According to PBEsol ΔSCF on r²SCAN+rVV10 geometries, a C atom (in C7H9Ru; bonded to 2 H and 2 C) of the adsorbed product of the step Ru(EtCp)2 → Ru(EtCp)* + EtCp* on bare Ir(111) surface (areal coverage of 0.98 per square nanometer) (remark: its lab check passed, but had no case like this; the product may have lower forms) has a BE(C 1s) relative to the Fermi edge with single-line experimental calibration of 284.79 eV.

At the HSE06 on r²SCAN geometries level, a vacant In site at the In-core Lomer edge dislocation in cubic InP in F-43m (Burgers vector 1/2⟨110⟩, line along ⟨110⟩, glide plane (001), core structure: 5/7 ring, one defect per 16.7 Å of line) (remark: the same calculation in r2SCAN missed its lab check in Si; may be much too strong, as the cell's other dislocations add to the shear; includes the potential of a charged line, which depends on the cell; the crystal between the cell's cores is strongly sheared; a neighbour fills the vacancy at the core or in the bulk) shows a segregation energy to the dislocation for charge state +1, sign chosen so that positive means attraction of 2.38 eV.

According to r2SCAN meta-GGA, an excess sulfur atom in a-Ti35Al15N50 (one supercell, rate-limiting saddle of the lowest-barrier percolating path, N at 1.69 Å and Ti at 2.28, 2.31 and 2.40 Å nearby, without ZPE) (remark: not checked against measurements; a most stable site has a host atom moved to another place, and a lower one may have been missed; an unconverged hop may be higher; for H in metallic glasses such barriers are mostly above the measured ones; a learned potential made the glass) has an activation energy for diffusion Qd of 4.85 eV.

At the optB88-vdW//rev-vdW-DF2 level, the reaction Zr(C2H5)CpCl2* + H* → ZrCpCl2* + C2H6* on Al-terminated D023-ZrAl3(110) (remark: this method puts whole depositions too far uphill; a bond is so stretched that an adsorbate may be little more than its pieces) shows an energy of reaction with all species adsorbed separately of -0.68 eV.

At the r2SCAN meta-GGA level, a Zn atom (with a share of the trapped electrons; neighbours O at 1.95, 1.97 and 2.00 Å; nearest metal In at 2.64 Å; 5.17 Å from the defect) at interstitial H (charge -1; as a hydroxyl; nearest metals In at 2.6 Å, In at 2.6 Å, Ga at 2.7 Å, Ga at 2.8 Å and Ga at 3.0 Å) in non-crystalline In–Ga–Zn oxide with [In]:[Ga]:[Zn] = 1:2:1 (remark: a learned potential made the glass; metals trap two of the electrons, and in HSE06 such forms are almost never as stable as charge +1; includes a lasting rearrangement of the glass) shows a gain ΔNs in sphere-integrated s-state occupation, referenced to the same atom in the defect-free system of 0.05.

At the rev-vdW-DF2 level, the reaction HfHCpCl* → HfHCl* + (Cp)* on Hf/N-terminated HfN(100) (remark: this method missed its lab check; close to its periodic image, so may depend on the cell's size; a much lower path may exist; DFT didn't follow the whole path) shows an Ea from the adsorbed reactant of 1.54 eV.

At the r2SCAN meta-GGA level, F_O–H_i in HfZrO4 in Pc (at an O site coordinated by 1 Hf and 2 Zr (mean distance 2.11 Å), magnetic moment 1 μB in charge state +1 and 0 μB in charge state 0, metastable configuration in charge state 0) (remark: one charge is never the lowest (negative U); this method missed its lab check) shows a transition level ε(+/0) measured from the VBM of 4.33 eV and a donor ionization energy (+/0) of 0.14 eV.

According to harmonic transition-state theory on r²SCAN+rVV10//rev-vdW-DF2, the step BH3* + Cl* → BH2* + HCl* on Mo(321) with a preadsorbed Cl coverage of 7.2 nm⁻² (supercell area of 1.11 nm²) (remark: the same calculation in rev-vdW-DF2 missed its lab check on clean surfaces' barriers; the layer rearranges into a higher form than its reference, and a lower one may exist) has a log10 of the forward reaction rate per site in s⁻¹ at unit coverages and 200 °C of -10.5, a log10 of the forward reaction rate per site in s⁻¹ at unit coverages and 300 °C of -6.2, a log10 of the forward reaction rate per site in s⁻¹ at unit coverages and 400 °C of -3.1 and a base-10 logarithm of the per-site reverse rate constant in s⁻¹ at 300 °C and unit coverages of 6.5.

At the DD-RSH-CAM level, the Cd_Al defect in yttrium aluminum garnet (Y3Al5O12) (16a site, CN = 6 (O), d_avg = 1.92 Å) (remark: a lower state may be missing; a further charge may be stable; this method missed its lab check) shows a highest stable charge state of 1 e and a lowest stable charge state of -1 e.

According to HSE06 hybrid DFT, C_O–Sn_Hf in monoclinic HfO2 in P21/c (net charge -1, electron spin 1/2, host O site with 4 bonds to Hf averaging 2.20 Å, symmetry close to C1) (remark: this charge is never the stable one) has a net spin magnetization summed over all C sites of 0.73 electrons, a net spin magnetization summed over all Hf sites of 0.11 electrons, a net spin magnetization summed over all O sites of 0.16 electrons and a net spin magnetization summed over all Sn sites of -0.01 electrons.

According to r²SCAN+rVV10, a C atom (in CH3; bonded to 3 H, and to Ga of the surface) of reacted Pt(MeCp)Me3 (split into C8H13Pt (on Ga and N) and CH3 (on Ga)) on bare GaN(10-10) surface (areal coverage of 1.01 per square nanometer) (remark: other products may be lower) has a carbon–hydrogen bond length of 1.09 Å, an adsorbate–substrate bond distance d(C–Ga) of 1.97 Å and a height along the surface normal, measured from the adsorbate-free slab's topmost heavy atom of 2.1 Å.

According to rev-vdW-DF2, a supported Fe cluster (3 atoms) on clean TiO2(110) in the rutile structure (adsorbed without reacting with the surface) (remark: the same calculation in r2SCAN+rVV10 missed its lab check; depends on the slab's thickness) has a flat-lying to heaped or upright conversion energy of 0.43 eV.

At the LAK on r²SCAN geometries level, a Ga atom (bonded to 4 O; 3.39 Å from the defect) at interstitial H (charge -1; as H on metal; nearest metals Zn at 1.9 Å, Ga at 2.0 Å, In at 2.1 Å, In at 3.1 Å and In at 3.1 Å) in non-crystalline In–Ga–Zn oxide with [In]:[Ga]:[Zn] = 10:1:1 (remark: such values missed their lab check; a learned potential made the glass; usually not the lowest form at this charge) shows a ⁷¹Ga quadrupole coupling C_Q (eQV_zz/h) of -19.1 MHz.

According to HSE06 hybrid DFT, Li_Zn–F_i in monoclinic InGaZnO4 in P2/m (ordered-cation model, N↑ − N↓ equivalent to 1 μB at q = -1 and 0 μB at q = -2) (remark: the pair isn't bound at some charges) has a configuration coordinate displacement ΔQ for the -1/-2 transition of 3.92 amu^½ Å and a maximum atomic displacement between charge states -1 and -2 of 0.48 Å.

According to r²SCAN on HSE06 geometries, the Fe_Si defect in 3C-SiC in F-43m (3C polytype, charge +1, spin 1/2, about D2d symmetry, nucleus: Fe with 4 C at 1.89 to 1.90 Å, part of the defect and with the most spin) (remark: transition-metal guests' couplings missed their lab check; the ground state is unsure; may be spin-contaminated; the orbital term is left out, and may be large) has an isotropic component of the ⁵⁷Fe A tensor of -2.42 MHz and an anisotropic ⁵⁷Fe hyperfine coupling constant b (A∥ = a + 2b) of 17.8 MHz.

According to PBEsol on HSE06 geometries, the Te_O defect in monoclinic ZrO2 in P21/c (charge +1, spin 1/2, on the O site with 3 Zr at a mean 2.09 Å, about C1 symmetry, nucleus: Zr with 6 O at 2.04 to 2.31 Å and 1 Te at 2.71 Å, 2.71 Å from the atom with the most spin) (remark: this charge is never the stable one; the isotropic part is numerically unsure by about 3 MHz; the isotropic part lacks core polarization) has a ⁹¹Zr Fermi contact term A_iso of -52.0 MHz.

At the r²SCAN+rVV10 level, a top Hf atom (originally bonded to 6 F) carrying 4 Br (the surface has 4 F fewer) on HfOF2 in amorphous form (1.39 nm² supercell) (remark: a state may be metastable; one site of one small amorphous model) shows a Hf Bader charge of 2.53 e, a total net charge on the ligands (Bader) of -2.34 e, an outward atomic displacement of Hf of 0.28 Å, a shortest bond distance from the Hf atom to the surface of 2.02 Å and a number of surface bonds retained by the Hf atom of 3.

At the GGA-PBEsol level, the band of the C-H stretch of CH bonded to three Si (one mode per cell) at the reacting site before the step Cl* + H* → HCl(g) (at neighbouring atoms of two dimers in one row (Si-Cl and C-H)) on otherwise uncovered (001) face of silicon in its 2×1 reconstruction (2.4 nm² surface cell) shows an average length of the bonds undergoing the stretching vibration of 1.110 Å.

According to rev-vdW-DF2, an ordered monolayer of the carboxylic acid C19H38O2 (R-COOH → RCOO* + H*, R = octadecyl, H* on a surface anion) on bare tetragonal SrTiO3(001), SrO-ended (packing density 4.95 molecules/nm², 3 per supercell) (remark: this kind of calculation missed its lab check) has a coating thickness t (highest atom of the surface before coating to highest atom of the monolayer, H ignored) of 22.3 Å.

At the r²SCAN+rVV10 level, the band of the rock of CH3 bonded to Al (the higher in wavenumber of 2 such; 2 modes per cell) at the reacting site after the step O-SiMe3* + AlMe3 → O-AlMe2* + SiMe4 (earlier: SiMe3(NMe2) binds at O-H and loses NMe2 as HNMe2) on hydroxylated α-Al2O3(0001) surface with 15.3 bridging OH groups per nm² (1.4 nm² surface cell) (remark: such values missed their lab check in r2SCAN+rVV10; the product may have lower forms) shows a position of the band's lowest-lying mode in the harmonic approximation of 712 cm^-1, a ν̃_harm of the band's highest-wavenumber component of 740 cm^-1, a harmonic vibrational wavenumber for light polarised along the surface normal of 712 cm^-1 and a harmonic wavenumber for an electric field parallel to the surface of 728 cm^-1.

According to HSE06 on r²SCAN geometries, a Ga atom (bonded to 5 O; to 4 O without the defect; 3.99 Å from the defect) at an O vacancy holding one H (charge -1; as H on metal; the missing O was bonded to 1 In and 3 Zn; nearest metals Zn at 1.7 Å, Zn at 1.9 Å, In at 2.0 Å, Zn at 2.1 Å and Zn at 3.3 Å) in non-crystalline In–Ga–Zn oxide with [In]:[Ga]:[Zn] = 3:1:2 (remark: such values missed their lab check; a learned potential made the glass; it may ionize in a larger cell; metals trap two of the electrons, and in HSE06 such forms are almost never as stable as charge +1) has a ⁷¹Ga quadrupole coupling C_Q (eQV_zz/h) of 22.3 MHz.

At the HISS level, interstitial H in Si2N2O in Cmc21 (net spin 1 μB at charge 0 and 0 μB at charge -1) (remark: one charge is never the lowest (negative U); one vibration describes it poorly; the carrier moves to other atoms on the way, and a lower barrier may exist; such barriers missed their lab check, and real ones can be far lower) shows a ΔEb for hole capture, q = -1 (classical, from potential energy curves along the configuration coordinate) of 0.72 eV and a hole capture barrier from Marcus theory (initial charge state -1) of 0.18 eV.

According to r²SCAN+rVV10, one Kr atom in amorphous Nb2O5 network (static, min.-energy site, 1 cell, d(center–nearest atom) = 2.72 Å in pristine glass, min. contact d(Kr···O) = 2.92 Å) (remark: a learned potential made the glass) has a guest harm. vib. freq. (highest, glass fixed) of 130 cm^-1, a 2nd highest harmonic normal-mode frequency of the gas species with the glass network fixed of 110 cm^-1 and a 3rd highest harmonic frequency of the guest (host atoms fixed) of 70 cm^-1.

According to HSE06 on r²SCAN geometries, an O atom (bonded to 2 In and 2 Zn; 3.09 Å from the defect) at an O vacancy (charge +2; the missing O was bonded to 2 In and 2 Zn; nearest metals Zn at 2.4 Å, In at 2.5 Å, Zn at 2.7 Å, In at 2.8 Å and Zn at 2.9 Å) in amorphous In-Zn oxide (In:Zn = 1:1) (remark: such values missed their lab check; a learned potential made the glass) has a ¹⁷O quadrupolar coupling constant C_Q of 5.40 MHz.